formula & system & functional & remark & result \\
\hline
hydroxylated monoclinic ZrO2(-111), with 4.5 bridging OH per nm² & Cl atom (bonded to Al, and to Zr of the surface; accepting an H bond from O) of intact adsorbed AlCl3, coverage 0.75 per nm² & HSE06 ΔSCF on r2SCAN+rVV10 geometries & its lab check passed, but had no case like this; a bond of the surface opens & E$_B$(Cl 2p3/2) (adsorbate-free surface E$_{vac}$ = 0, calibrated to one experimental line) 203.87 eV \\
clean (100) surface of silicon with p(2×2) ordering of buckled dimers & Cl atom (in Cl2Si; bonded to Si; one of 2 alike) of the adsorbed product of the step SiCl3* → SiCl2* + Cl* (earlier: Si2Cl6 dissociates at its bond to SiCl3; SiCl3 = trichlorosilyl), coverage = 0.85/nm2 & HSE06 ΔSCF on r2SCAN+rVV10 geometries & its lab check passed, but had no case like this; the product may have lower forms & E$_B$(Cl 2p3/2) (adsorbate-free surface E$_{vac}$ = 0, calibrated to one experimental line) 204.17 eV \\
β-Si$_3$N$_4$(10$\bar{1}$0) termination carrying 4.5 NH$_2$ + 4.5 NH per nm² & Cl atom (bonded to Si; one of 2 alike) of intact adsorbed SiH2Cl2, coverage = 0.76/nm2 & PBEsol ΔSCF on r2SCAN+rVV10 geometries & its lab check passed, but had no case like this & E$_B$(Cl 2p3/2) (adsorbate-free surface E$_{vac}$ = 0, calibrated to one experimental line) 202.22 eV \\
bare θ-TaN(0001), ending in Ta & Cl atom (in Cl2Hf; bonded to Hf, and to Ta of the surface; one of 2 alike) of reacted HfCl4 (split into Cl2Hf (on Ta) and 2 × Cl (on Ta)), coverage = 1.12/nm2 & PBEsol ΔSCF on r2SCAN+rVV10 geometries & its lab check passed, but had no case like this; the surface is metastable, as it has a lower form; other products may be lower & E$_B$(Cl 2p3/2) (E$_F$ = 0, calibrated to one experimental line) 199.15 eV \\
bare Rh(111) & Cl atom (bonded to 3 Rh of the surface; one of 2 alike) of the adsorbed product of the step WCl4* → WCl3* + Cl* (earlier: WCl5 dissociates at its bond to Cl), coverage 1.01 per nm² & RPBE ΔSCF on r2SCAN+rVV10 geometries & its lab check passed, but had no case like this; the product may have lower forms & E$_B$(Cl 2p3/2) (E$_F$ = 0, calibrated to one experimental line) 198.61 eV \\
(101) surface of α-cristobalite SiO$_2$ with a single-silanol density of 4.9 nm⁻² & Cl atom (in C2H6ClO3Si; bonded to Si) of the adsorbed product of the step O-SiMe2Cl* + O3 → O-SiMeCl(OOOMe)* (earlier: SiMe2Cl2 binds at O-H and loses Cl as HCl), coverage = 0.61/nm2 & PBEsol ΔSCF on r2SCAN+rVV10 geometries & its lab check passed, but had no case like this; the product may have lower forms & E$_B$(Cl 2p3/2) (adsorbate-free surface E$_{vac}$ = 0, calibrated to one experimental line) 205.53 eV \\
bare MgO(100) & Cl atom (in Cl3Si; bonded to Si; Cl-Si 2.11 Å) of the adsorbed product of the step Si2Cl6 → SiCl3* + SiCl3* (SiCl3 = trichlorosilyl), coverage 0.71 per nm² & PBEsol ΔSCF on r2SCAN+rVV10 geometries & its lab check passed, but had no case like this; the product may have lower forms & E$_B$(Cl 2p3/2) (adsorbate-free surface E$_{vac}$ = 0, calibrated to one experimental line) 203.05 eV \\
adsorbate-free Mo (110) facet & Cl atom (in Cl3OW; bonded to W) of reacted WOCl4 (split into Cl3OW (on Mo) and Cl (on Mo)), coverage = 0.89/nm2 & r2SCAN ΔSCF on r2SCAN+rVV10 geometries & its lab check passed, but had no case like this; other products may be lower & E$_B$(Cl 2p3/2) (E$_F$ = 0, calibrated to one experimental line) 198.55 eV \\
adsorbate-free Pd (111) facet & Cl atom (bonded to Mo, and to Pd of the surface; one of 2 alike) of intact adsorbed MoO2Cl2, coverage = 0.95/nm2 & RPBE ΔSCF on r2SCAN+rVV10 geometries & its lab check passed, but had no case like this; at best metastable, as a reacted form is lower & E$_B$(Cl 2p3/2) (E$_F$ = 0, calibrated to one experimental line) 198.23 eV \\
chlorinated α-Al2O3(0001), with 5.1 terminal Cl and 5.1 bridging OH per nm² & surface Cl atom (bonded to Al, and to Zr of the adsorbate; 0.1 Å below the adsorbate-free surface's top heavy atom) beside the adsorbed product of the step O-H* + Zr(NMe2)4 → O-Zr(NMe2)3* + HNMe2, coverage 0.73 per nm² & r2SCAN ΔSCF on r2SCAN+rVV10 geometries & its lab check passed, but had no case like this; the product may have lower forms & E$_B$(Cl 2p3/2) (adsorbate-free surface E$_{vac}$ = 0, calibrated to one experimental line) 206.83 eV \\
monoclinic HfO$_2$(001) after fluorination, with 7.6 F atoms/nm² in bridge sites & Cl atom (bonded to Ti, and to Hf of the surface; one of 2 alike) of intact adsorbed TiCl4, coverage = 0.95/nm2 & PBEsol ΔSCF on r2SCAN+rVV10 geometries & its lab check passed, but had no case like this; one of several forms of this termination; the surface is metastable, as it has a lower form & E$_B$(Cl 2p3/2) (adsorbate-free surface E$_{vac}$ = 0, calibrated to one experimental line) 204.57 eV \\
hydroxylated wurtzite ZnO(0001) (5.6 bridging OH/nm²) & Cl atom (in AlCl2; bonded to Al, and to Zn of the surface) of reacted AlCl3 (split into AlCl2 (on O and Zn) and Cl (on Zn)), coverage = 0.92/nm2 & HSE06 ΔSCF on r2SCAN+rVV10 geometries & its lab check passed, but had no case like this; the slab has an unscreened polarization field; the slab's own field lowers the top's lines by roughly 0.2 eV against the substrate's; other products may be lower & E$_B$(Cl 2p3/2) (adsorbate-free surface E$_{vac}$ = 0, calibrated to one experimental line) 202.77 eV \\
clean Cu$_2$O(111) slab & Cl atom (bonded to Cu of the surface) of reacted SiCl4 (split into Cl3Si (on Cu and O) and Cl (on Cu)), coverage = 0.81/nm2 & PBEsol ΔSCF on r2SCAN+rVV10 geometries & its lab check passed, but had no case like this; another termination may be more stable; the surface is metastable, as it has a lower form; includes a rearrangement of the slab; other products may be lower & E$_B$(Cl 2p3/2) (adsorbate-free surface E$_{vac}$ = 0, calibrated to one experimental line) 203.17 eV \\
orthorhombic Hf0.5Zr0.5O2 between TiN(111) electrodes with 5.6 more O per nm² & added Cl atom (bonded to 3 Ti at 2.45 to 2.50 Å and 2 Hf at 2.57 to 2.62 Å; 1.5 Å into the orthorhombic Hf0.5Zr0.5O2 from the electrode's outer plane that the polarization points towards) at interstitial Cl (1.5 Å into the orthorhombic Hf0.5Zr0.5O2 from the electrode's outer plane that the polarization points towards) in a stack & PBEsol ΔSCF on r2SCAN geometries & atoms' shifts narrowly missed their lab check; one small model of the interface; the oxide has a head-to-head domain wall; includes a wider rearrangement of the stack; atoms move off their sites; the oxide's binding energies are probably too high & Cl 2p3/2 core-electron binding energy (CEBE) from the Fermi level, with one-line calibration to experiment 201.41 eV \\
adsorbate-free hexagonal La$_2$O$_3$(0001) & Cl atom (bonded to Mo, and to La of the surface) of intact adsorbed MoO2Cl2, coverage = 0.83/nm2 & HSE06 ΔSCF on r2SCAN+rVV10 geometries & its lab check passed, but had no case like this; a little less sure, as it converged slowly & E$_B$(Cl 2p3/2) (adsorbate-free surface E$_{vac}$ = 0, calibrated to one experimental line) 203.30 eV \\
dimerized (100) surface of Si$_{0.5}$Ge$_{0.5}$ with (2×1) periodicity and one chlorine atom adsorbed on each dimer atom & surface Cl atom (bonded to Si of the adsorbate; 3.6 Å above the adsorbate-free surface's top heavy atom) beside reacted Si2H6 (split into ClH3Si (with Cl from the slab, with no bond to the surface) and SiH3 (on Ge)), coverage = 0.82/nm2 & PBEsol ΔSCF on r2SCAN+rVV10 geometries & its lab check passed, but had no case like this; one random arrangement of the alloy; other products may be lower & E$_B$(Cl 2p3/2) (adsorbate-free surface E$_{vac}$ = 0, calibrated to one experimental line) 205.18 eV \\
adsorbate-free (111) surface of CoSi$_2$ with Si/Co/Si as its top three atomic layers & Cl atom (bonded to Mo, and to Si of the surface; one of 2 alike) of intact adsorbed MoOCl4, coverage = 0.91/nm2 & PBEsol ΔSCF on r2SCAN+rVV10 geometries & its lab check passed, but had no case like this; partly dissociated, with a bond stretched by over 18%; at best metastable, as a reacted form is lower & E$_B$(Cl 2p3/2) (E$_F$ = 0, calibrated to one experimental line) 198.79 eV \\
bare Cu(100) & Cl atom (bonded to Mo, and to 2 Cu of the surface) of intact adsorbed MoO2Cl2, coverage 0.99 per nm² & r2SCAN ΔSCF on r2SCAN+rVV10 geometries & its lab check passed, but had no case like this; at best metastable, as a reacted form is lower & E$_B$(Cl 2p3/2) (E$_F$ = 0, calibrated to one experimental line) 198.41 eV \\
adsorbate-free Ta (110) facet & Cl atom (bonded to 3 Ta of the surface) of the adsorbed product of the step HfCl4 → HfCl3* + Cl*, coverage = 0.81/nm2 & RPBE ΔSCF on r2SCAN+rVV10 geometries & its lab check passed, but had no case like this; the product may have lower forms & E$_B$(Cl 2p3/2) (E$_F$ = 0, calibrated to one experimental line) 199.74 eV \\
adsorbate-free Ag (111) facet & Cl atom (in Cl3Ti; bonded to Ti; one of 3 alike) of the adsorbed product of the step TiCl4 → TiCl3* + Cl*, coverage = 0.87/nm2 & PBEsol ΔSCF on r2SCAN+rVV10 geometries & its lab check passed, but had no case like this; the product may have lower forms & E$_B$(Cl 2p3/2) (E$_F$ = 0, calibrated to one experimental line) 198.77 eV \\
clean AlN(10$\bar{1}$0) slab & Cl atom (bonded to 2 Al of the surface) of reacted Si2Cl6 (split into Cl4Si2 (on Al and N) and 2 × Cl (on Al)), coverage = 1.08/nm2 & HSE06 ΔSCF on r2SCAN+rVV10 geometries & its lab check passed, but had no case like this; other products may be lower & E$_B$(Cl 2p3/2) (adsorbate-free surface E$_{vac}$ = 0, calibrated to one experimental line) 204.39 eV \\
non-crystalline HfO$_2$ on top of a single WS$_2$ monolayer & added Cl atom (bonded to 2 Hf at 2.44 to 2.74 Å with an angle of 94°; 1.0 Å into the amorphous HfO2 from the interface) at an O dangling bond (backed by two Hf) with Cl in place of the O (charge 0; 1.0 Å into the amorphous HfO2 from the interface) in a stack & PBEsol ΔSCF on HSE06+D3(BJ) geometries & atoms' shifts narrowly missed their lab check; one small model of the interface & Cl 2p3/2 binding energy referenced to the valence band maximum of monolayer WS$_2$, single-line calibrated 197.60 eV \\
adsorbate-free Co (0001) facet & Cl atom (bonded to 3 Co of the surface; one of 2 alike) of reacted GaCl3 (split into ClGa (on Co) and 2 × Cl (on Co)), coverage = 1.19/nm2 & RPBE ΔSCF on r2SCAN+rVV10 geometries & its lab check passed, but had no case like this; other products may be lower & E$_B$(Cl 2p3/2) (E$_F$ = 0, calibrated to one experimental line) 198.71 eV \\
bare 4H-SiC(11-20) & Cl atom (bonded to Si of the surface) of reacted HCl (split into Cl (on Si) and H (on C)), coverage 0.93 per nm² & PBEsol ΔSCF on r2SCAN+rVV10 geometries & other products may be lower & E$_B$(Cl 2p3/2) (adsorbate-free surface E$_{vac}$ = 0, calibrated to one experimental line) 204.11 eV \\